Computed values

Task: estimate the PBEsol result for orthorhombic Cs1 Cu2 I3 [#63] ((010) biaxial strain, ε∥ = +2.25%, ε⊥ = 0).
Answer: hole effective mass (harmonic mean over directions) 1.217 m_0, elastic strain energy 3.933 meV atom⁻¹ and average in-plane stress (σxx + σyy)/2 (tensile > 0) 0.813 GPa

Task: estimate the PBEsol result for trigonal ordered Hg0.5Zn0.5S [#156] (+1% isotropic strain within the (11-20) plane).
Answer: hole effective mass (harmonic mean over directions) 0.150 m_0, elastic strain energy 1.374 meV atom⁻¹ and average in-plane stress (σxx + σyy)/2 (tensile > 0) 1.060 GPa